Calculated properties

A neutral Al monovacancy in cubic Y2ZnAl (Fm-3m) (supercell of 32 atoms) was studied in r²SCAN+SOC, where its D(E) averaged from about 0.4 eV below to about 0.4 eV above E_F equals 0.695 states/eV per atom.

Within HSE06 hybrid DFT, the tetragonal Ti2CO(110) surface (I41/amd) (t_film = 6.0 Å) is found to have a calculated VBM–CBM gap of 0.0 eV.

Within r2SCAN meta-GGA, cubic TiPdNiSn (F-43m) is found to have a lattice parameter along the a axis of 6.261 Å, a mass density of 8.977 g/cm^3, an average nearest-neighbor distance of 2.711 Å and a smallest interatomic separation of 2.711 Å.

Within r2SCAN meta-GGA, I substituting for Te (next to 3 Cu and 1 Ga) in CuGaTe2 (P3m1) (1 in 18) is found to have a lattice parameter along the a axis of 4.283 Å, a lattice parameter c of 7.022 Å, an avg. dopant–NN distance (4 neighbors) of 2.711 Å and a ΔV_atom/V_atom of 1.151 %.

Within r2SCAN meta-GGA, Mg2Cd5HgS8 (Fmm2) is found to have an electron effective mass m* of 0.18 m0.

In2AlGa5As6Sb2 (P3m1) (middle pair) was studied in SevenNet-l3i5 (machine-learned potential), where its pair interaction energy (negative = attractive) equals -0.167 eV.

Within DFT (PBEsol), a (001) film of ZrGa2Al3 (about 12 Å thick (on the ordered crystal's own axes), with Zn for the outermost Al) is found to have an average nearest-neighbor distance of 2.635 Å, a thickness d from the bottommost to the topmost atom of 10.24 Å and a nearest-neighbor distance between a substituted site and the rest of the film of 2.492 Å.

Within r²SCAN+rVV10, a Sb substitutional on Te (site 4 of 4) in hexagonal TaV3Te8 (P-6m2) (1 in every 24 substituted) is found to have a D(E) averaged from about 0.4 eV below to about 0.4 eV above E_F of 0.448 states/eV per atom, a DOS spin polarization near E_F of 34.60 % and a maximum atom-resolved spin moment of 1.425 μB.

the tetragonal LaAgCuGe2(100) surface (I-4m2) (t_film = 6.4 Å) was studied in DFT (PBEsol), where its surface energy σ equals 1.4 J m⁻².

Si substituting for Ga in KGaSb4 (Pnma) (1 in 8) was studied in r2SCAN meta-GGA, where its lattice parameter along the a axis equals 10.44 Å, its b-axis lattice constant equals 4.292 Å, its lattice parameter c equals 17.89 Å, its avg. dopant–NN distance (4 neighbors) equals 2.615 Å and its ΔV_atom/V_atom equals -0.147 %.

A Nb substitutional on Ge in ilmenite-type ZnGeO3 (1 in every 8 substituted) was studied in r2SCAN meta-GGA, where its energy of substitution equals -1.6 eV.

The (11-20) surface of PdNi2InSb (P3m1) (4.2 Å film) was studied in r2SCAN meta-GGA (remark: doubtful), where its D(E) averaged from about 0.2 eV below to about 0.2 eV above E_F equals 0.780 states/eV per atom.

Within rVV10, monoclinic Hf3TaSe8 (P2/m) is found to have a lowest ω_opt(Γ) (< 0 if imaginary) of 39.89 cm^-1.

A Hg substitutional on Ag in rhombohedral CsRb2Ag3Bi2 (R-3m) (1 in every 12 substituted) was studied in HSE06 hybrid DFT (remark: doubtful: differences from other cells or methods may come from unequal k-meshes, smearings or other settings), where its energy of substitution equals 0.6 eV.

tetragonal Y3Cu (P4/mmm) was studied in r²SCAN+SOC (remark: doubtful: it includes the strain energy of another functional's geometry), where its formation energy per atom equals -0.1 eV atom⁻¹.

The (010) surface of TiW2NbO8 (Cmm2) (10.3 Å film) was studied in HSE06 hybrid DFT, where its D(E) averaged from about 0.2 eV below to about 0.2 eV above E_F equals 0.305 states/eV per atom.

Within r²SCAN+D3(BJ)-ATM, a neutral Ru monovacancy (site 2 of 2) in tetragonal Ru4Pt3 (I4/mmm) (supercell of 35 atoms) is found to have a D(E) averaged from about 0.4 eV below to about 0.4 eV above E_F of 0.935 states/eV per atom.

Within HSE12s+SOC, a film, in (100) orientation, of BaPdInSn2 (film thickness ~10 Å, plane indexed on the ordered lattice, Ga replacing the outermost In atoms) is found to have an electron work function of 3.7 eV.

Within HSE12, a Mn substitutional on Bi in tetragonal La2BiSbTe2 (P-4m2) (1 in every 4 substituted) is found to have a calculated HOMO-LUMO energy gap ΔE_HL of 0.000 eV and a maximum atom-resolved spin moment of 4.794 μB.

cubic Ta2MoOs (Fm-3m) was studied in r2SCAN meta-GGA, where its calculated VBM–CBM gap equals 0.0 eV.

Within DFT-LDA, a neutral Se monovacancy (next to 1 Ga and 3 Zn) in rhombohedral CuZn2GaSe4 (R3m) (relative to the pure elements, supercell of 32 atoms) (remark: doubtful: it includes the strain energy of another functional's geometry) is found to have a formation energy E_f of 2.7 eV.

Within DFT (PBEsol), the rhombohedral BaSrPdGa(11-20) surface (R3m) (t_film = 8.9 Å) is found to have an electron work function of 2.9 eV.

the tetragonal Zr6PdIn(100) surface (I4/mmm) (t_film = 11.0 Å) was studied in r2SCAN meta-GGA, where its electron work function equals 3.8 eV.

Within DFT (PBEsol), a Cd substitutional on Ga in rhombohedral Ba2GaAl (R3m) (1 in every 7 substituted) is found to have an energy of substitution of 0.7 eV.

The (100) surface of Ni2AuIn2 (P4/mbm) (13.7 Å film) was studied in BEEF-vdW (remark: doubtful: it includes the strain energy of another functional's geometry), where its surface energy σ equals 1.2 J m⁻².

Within MACE-MPA-0 (machine-learned potential), monoclinic La4Co2ZnCd2 (Pm) is found to have a formation energy per atom of -0.3 eV atom⁻¹.

Within DFT (PBEsol), La4SbTe2Se (P2/m) is found to have a D(E) averaged from about 0.4 eV below to about 0.4 eV above E_F of 0.563 states/eV per atom.

Within r²SCAN+rVV10, a 2D form of monoclinic TiSnPtS6 (Cm) (1 monolayer) is found to have a directionally averaged hole effective mass (harmonic mean) of 0.353 m0.

the monoclinic Sc2NO(110) surface (C2/c) (t_film = 9.5 Å) was studied in r2SCAN meta-GGA, where its surface energy σ equals 1.9 J m⁻².

Within DFT-LDA, a neutral C interstitial in tetragonal IrIn8O8 (I4/mmm) (relative to the pure elements, supercell of 34 atoms) (remark: doubtful: it includes the strain energy of another functional's geometry) is found to have a formation energy E_f of 1.5 eV.

Within HSE06 hybrid DFT, the tetragonal Sc2Cu2Bi(101) surface (P4/mbm) (t_film = 5.0 Å) is found to have an electron work function of 3.3 eV.

Within OFR2, a neutral Ag vacancy in ZrPd2Ag (P4/mmm) (32-atom cell, from the pure elements) (remark: doubtful: it includes the strain energy of another functional's geometry) is found to have a formation energy E_f of 1.1 eV.